| crystal | symmetry | system | functional | remark | substitution energy [eV] |
|---|---|---|---|---|---|
| BeZn$_{3}$S$_{4}$ | P$\bar{4}$3m | Ga dopant on a Zn site, 1/12 substitution | r2SCAN+rVV10 | - | 2.07 |
| NbRu2Ni | P4/mmm | Hf substituting for Nb, 1 in 8 | HSE06 hybrid DFT | doubtful: it includes the strain energy of another functional's geometry | -0.25 |